{"compound": "a free-standing (110) film of 6 cation layers cut from tetragonal (P42/nmc) Hf0.5Zr0.5O2", "system": "indexed on a 3.6 × 3.6 × 5.2 Å cell, Hf and Zr in alternate planes, with 3 H2O taken up on each face per 26 Å² cell", "method": "HSE06 on r²SCAN+rVV10 geometries", "remark": "not checked against measurements; some molecules are loosely bound and turn easily; sensitive to the arrangement of H; the k-mesh can miss a band edge", "IE (higher-E_vac face) [eV]": 7.01, "ionization energy (IE) on the side with the lower vacuum energy [eV]": 6.69, "electron affinity of the surface with the higher vacuum level [eV]": 1.20, "χ (surface with lower E_vac) [eV]": 0.88, "computed bandgap energy (counting any surface states) [eV]": 5.80}